## Ca3NiIn3Sn2 (space group P-62m)
DFT-r2SCAN results
reflectance at 450 nm: 52 %
reflectance at 550 nm: 55 %
reflectance at 633 nm: 63 %
reflectance at 650 nm: 63 %

## L12 MnNi3 (space group Pm-3m)
DFT-r2SCAN results
reflectance at 450 nm: 58 %
reflectance at 550 nm: 64 %
reflectance at 633 nm: 53 %
reflectance at 650 nm: 50 %